DFT results

GaN, As_N-H_i complex, net charge -1 e | DFT (r2SCAN) (remark: such values missed their lab check, which had only other elements) | initial-state Ga 2p BE shift vs. pristine bulk (one atom, 0.3 Å from defect center): -0.81 eV | average initial-state Ga 2p core-level shift (CLS, binding-energy scale) from pristine bulk for 2 atoms in the shell 3.1 Å from the defect center, lower in value of the shell's 2 environments: -0.58 eV | initial-state chemical shift of the gallium 2p binding energy, referenced to the perfect lattice, for the atom with the higher value of 2 distinct kinds lying 3.1 Å from the centre of the defect: -0.34 eV | initial-state E_B(defective) − E_B(pristine) for Ga 2p, averaged over 3 atoms 3.5 Å from the defect center: -0.22 eV | initial-state Ga 2p BE shift vs. pristine bulk (one atom, 4.4 Å from defect center): -0.27 eV
GaAs, V_As-H_i complex, net charge 0 e | DFT (r2SCAN) (remark: such values missed their lab check, which had only other elements; one k-point can split like atoms by about 0.3 eV) | initial-state Ga 2p BE shift vs. pristine bulk (one atom, 2.0 Å from defect center): -0.66 eV | initial-state Ga 2p BE shift vs. pristine bulk (one atom, 2.3 Å from defect center): 0.33 eV | initial-state Ga 2p BE shift vs. pristine bulk (one atom, 2.4 Å from defect center): 0.32 eV | initial-state Ga 2p BE shift vs. pristine bulk (one atom, 2.9 Å from defect center): 0.71 eV | initial-state Ga 2p BE shift vs. pristine bulk (one atom, 5.0 Å from defect center): -0.20 eV
beta-Ga2O3 (C2/m, monoclinic), point defect S_O, net charge 0, at the O lattice position having 3 Ga atoms 1.84 to 1.94 Å away | DFT (r2SCAN) (remark: such values missed their lab check, which had only other elements) | initial-state Ga 2p BE shift vs. pristine bulk (one atom, 2.2 Å from defect center): 0.33 eV | initial-state E_B(defective) − E_B(pristine) for Ga 2p, averaged over 2 atoms 2.3 Å from the defect center: 0.20 eV | initial-state E_B(defective) − E_B(pristine) for Ga 2p, averaged over 2 atoms 2.9 Å from the defect center: 0.01 eV